Simulation summary

| Compound | Space group | System | Method | Remark | Result |
|---|---|---|---|---|---|
| amorphous InGaZnO₄ with a low mass density of 5.53 g cm⁻³ | - | H atom (neighbours Ga at 1.67 Å (which has 4 O), Ga at 1.97 Å (4 O); nearest O at 2.48 and 2.58 Å) at interstitial H (charge -1; as H on metal; nearest metals Ga at 1.7 Å, Ga at 2.0 Å, Zn at 2.9 Å, Ga at 2.9 Å and Ga at 3.4 Å) | LAK on r2SCAN geometries | such values missed their lab check, which had only other elements; a learned potential made the glass; usually not the lowest form at this charge; includes a lasting rearrangement of the glass | ²H C_Q 0.071 MHz; asymmetry parameter η of the electric field gradient tensor 0.02 |
| indium-doped wurtzite AlN (8.33% of cation sites) with dopants only in alternate basal planes | - | stress-free, Al44In4N48 cell, lowest unconstrained path found for polarization reversal in 48 formula units | r2SCAN+rVV10 | not checked against measurements | ferroelectric switching barrier 95.1 meV per formula unit |
| bare W(100) | - | one impact of a neutral 15 eV He atom, incident along the normal, on a line that passes 1.86 Å from W at the top and 1.99 Å from W at the top, slab at 0 K, depths below the host's highest atom, negative above it | r2SCAN molecular dynamics | one trajectory, not a mean | nearest-neighbor distance dNN of the projectile at 17.4 fs 1.35 Å; nearest-neighbor distance dNN of the projectile at 20.8 fs 1.37 Å; nearest-neighbor distance dNN of the projectile at 22.8 fs 1.15 Å; nearest-neighbor distance dNN of the projectile at 30.5 fs 1.30 Å; nearest-neighbor distance dNN of the projectile at 41.7 fs 1.97 Å; nearest-neighbor distance dNN of the projectile at 50.5 fs 2.24 Å |
| polar o-ZrO₂ with 6.25% of the cations replaced by Co and 3.12% of the O sites left vacant as compensation | - | stress-free, one quasi-random Zr30Co2O62 cell, uniform polarization reversal with the polar and spacer layers swapping roles | r2SCAN+rVV10 | - | average volume per cation in the transition-state structure 33.88 Å3; calculated bandgap (at the transition state) 2.05 eV |
| the aqueous conversion of [Ru(C6H4O2)2(H2O)2]⁻ (octahedral, doublet, ligand bound by 4 phenolic O) to [Ru(C6H4O2)2]⁻ (square planar, quartet, ligand bound by 4 phenolic O) | - | balanced by liquid water; ligand, in any protonation state: catecholate | PBE0-D3(BJ)/SMD//B3LYP-D4 with no outer waters | not checked against measurements | ΔG° at 25 °C 9.1 kJ mol⁻¹ |
| monoclinic HfO₂ | - | Nb atom occupying a Hf lattice site next to a vacancy on the O sublattice, on the O site with 4 Hf neighbours at a mean 2.20 Å, net spin 1 μB at charge -2 and 2 μB at charge -3, in a metastable form at charge -3 | HISS | from an extrapolated curve; such barriers missed their lab check, and real ones can be far lower | Marcus electron-capture barrier, q = -2 0.18 eV |
| non-crystalline Na₂Si₂O₅ | - | reaction Na-O + H2O → Na-OH + H-O of one molecule with one Na-O bond, at one 2.2 Å bond picked as typical, with the attacked Na bonded to 6 O, and the leaving O to 1 Si and 3 Na at angles of 93°, 103° and 124° to the bond | r2SCAN+rVV10 | barely checked against measurements; a learned potential made the glass; other bonds change too; probably about 0.2 eV too low, to judge by coupled cluster on molecules; the search is unsure in glasses with a metal; the attacked bond doesn't fully break | saddle-point energy (isolated molecule + pristine glass taken as zero) 0.24 eV |
| ZrHfO₄ | P1̄ | Mg atom occupying a Zr lattice site, an ordered alloy, with the pure elements as reservoirs | HSE06 | a hybrid suits this metal reservoir poorly; not checked against measurements | midgap formation energy 4.72 eV; most stable charge state with the Fermi level at midgap -2 e; E_form at the VBM (q = +2) 6.24 eV; E_form at the VBM (q = +1) 6.50 eV; E_form at the VBM (q = 0) 7.43 eV; E_form at the VBM (q = -2) 10.17 eV |
| gaseous RhHF2 | - | name: difluorohydridorhodium | r2SCAN-D4//ωB97X-D3(BJ) | not checked against measurements | vertical ionization energy 10.44 eV; adiabatic ionization energy 10.33 eV; vertical electron affinity 2.44 eV; adiabatic electron affinity 2.69 eV; first VDE of the corresponding monoanion 2.97 eV |
| CHCHCHCHCH* → CHCHCH* + C₂H₂* step on Si-terminated RhSi(011), MnP prototype, with b < a < c | - | - | r2SCAN+rVV10//rev-vdW-DF2 | not checked against measurements | reaction energy with each species adsorbed separately -0.10 eV |
| the reaction Ir(CH2CHCH)* → Ir* + CH2CHCH* on Ir(211) | - | - | optB88-vdW//rev-vdW-DF2 | this method puts whole depositions too far uphill | reaction energy with each species adsorbed separately 0.03 eV |
| bare Mo(110) vs. a-SiO₂ (4.1 OH/nm²) | - | initial uptake of tetrakis(dimethylamido)molybdenum after the inhibitor aniline (100 Pa; a layer with a one-molecule gap in each cell wherever it stays), precursor at 10 Pa | transition-state theory on rev-vdW-DF2//r2SCAN+rVV10 (no better than guessing on published processes) | this method missed its lab check on sticking probabilities; first steps on ideal surfaces, not a film's selectivity; one patch of a glass that a learned potential made; the slab has a lower form; this approach missed its lab check on selectivity; uptake on Mo(110) may be too high; uptake on SiO2 may be too high | log10(R_Mo(110)/R_SiO₂) for uptake at 150 °C -2.6; log10(R_Mo(110)/R_SiO₂) for uptake at 250 °C -3.9; log10(R_Mo(110)/R_SiO₂) for uptake at 350 °C -4.7 |